AM05 predicts that InAlSc4Y2N8 (Fmmm, no. 69) (remark: doubtful: it includes the strain energy of another functional's geometry) has a mixing energy relative to YSc2AlN4 and YSc2InN4 in the Pmmm structure of 0.455 meV/atom.